## amorphous SiO2 with 4.1 OH/nm², band of the Hf-N stretch of N bonded to two C and Hf (mixed with the rock of CH3 bonded to N; symmetric N-C stretch of CH3 bonded to N; the higher in wavenumber of 2 such; one mode per cell) at the reacting site before the step O-H* + O-Hf(C5H5)(NMe2)2* → (O)2Hf(C5H5)(NMe2)* + HNMe2 (earlier: HfCp(NMe2)3 binds at O-H and loses NMe2 as HNMe2), lateral cell size 1.5 nm²
r2SCAN+rVV10 results
remark: one small patch, and a learned potential made the glass
avg. bond length (stretching bonds): 2.006 Å
longitudinal interatomic force constant (Cartesian IFC) of the bond: 19.8 eV/Å²
assigned motion's contribution to the vibrational band: 43 %